First-principles data

1. TiTa3Ni12 in Fmm2: r2SCAN degree of current spin polarization (negative when minority-spin dominated) 0.00 %, minimum directional plasma frequency 2.70 eV, free-carrier plasma frequency along the direction where it is highest 3.76 eV, product of bulk resistivity and electron mean free path 13.6 10⁻¹⁶ Ω m², resistivity × electron MFP, best axis 10.7 10⁻¹⁶ Ω m², resistivity × electron MFP, worst axis 23.7 10⁻¹⁶ Ω m²
2. C14 zirconium dialuminide: r2SCAN degree of current spin polarization (negative when minority-spin dominated) 0.00 %, minimum directional plasma frequency 1.86 eV, free-carrier plasma frequency along the direction where it is highest 2.19 eV, product of bulk resistivity and electron mean free path 41.0 10⁻¹⁶ Ω m², resistivity × electron MFP, best axis 37.0 10⁻¹⁶ Ω m², resistivity × electron MFP, worst axis 43.4 10⁻¹⁶ Ω m²
3. Re3MnIr4 in Pmma: r2SCAN degree of current spin polarization (negative when minority-spin dominated) 0.00 %, minimum directional plasma frequency 1.77 eV, free-carrier plasma frequency along the direction where it is highest 4.99 eV, product of bulk resistivity and electron mean free path 15.7 10⁻¹⁶ Ω m², resistivity × electron MFP, best axis 10.0 10⁻¹⁶ Ω m², resistivity × electron MFP, worst axis 57.4 10⁻¹⁶ Ω m²
4. HfNi3 in Pm-3m: r2SCAN degree of current spin polarization (negative when minority-spin dominated) 0.00 %, minimum directional plasma frequency 2.45 eV, free-carrier plasma frequency along the direction where it is highest 2.45 eV, product of bulk resistivity and electron mean free path 49.3 10⁻¹⁶ Ω m², resistivity × electron MFP, best axis 49.3 10⁻¹⁶ Ω m², resistivity × electron MFP, worst axis 49.3 10⁻¹⁶ Ω m²
5. L12 trinickel silicide: r2SCAN degree of current spin polarization (negative when minority-spin dominated) 0.00 %, minimum directional plasma frequency 1.96 eV, free-carrier plasma frequency along the direction where it is highest 1.96 eV, product of bulk resistivity and electron mean free path 24.1 10⁻¹⁶ Ω m², resistivity × electron MFP, best axis 24.1 10⁻¹⁶ Ω m², resistivity × electron MFP, worst axis 24.1 10⁻¹⁶ Ω m²
6. VRu2Ir2 in C2/c: r2SCAN degree of current spin polarization (negative when minority-spin dominated) 0.00 %, minimum directional plasma frequency 3.75 eV, free-carrier plasma frequency along the direction where it is highest 5.05 eV, product of bulk resistivity and electron mean free path 9.5 10⁻¹⁶ Ω m², resistivity × electron MFP, best axis 7.0 10⁻¹⁶ Ω m², resistivity × electron MFP, worst axis 13.0 10⁻¹⁶ Ω m²
7. Ru2Si in Pnma: r2SCAN degree of current spin polarization (negative when minority-spin dominated) 0.00 %, minimum directional plasma frequency 2.94 eV, free-carrier plasma frequency along the direction where it is highest 4.45 eV, product of bulk resistivity and electron mean free path 12.5 10⁻¹⁶ Ω m², resistivity × electron MFP, best axis 9.1 10⁻¹⁶ Ω m², resistivity × electron MFP, worst axis 16.0 10⁻¹⁶ Ω m²
8. TaNi in Pmma: r2SCAN degree of current spin polarization (negative when minority-spin dominated) 11 %, minimum directional plasma frequency 4.23 eV, free-carrier plasma frequency along the direction where it is highest 7.11 eV, product of bulk resistivity and electron mean free path 8.5 10⁻¹⁶ Ω m², resistivity × electron MFP, best axis 5.4 10⁻¹⁶ Ω m², resistivity × electron MFP, worst axis 12.8 10⁻¹⁶ Ω m²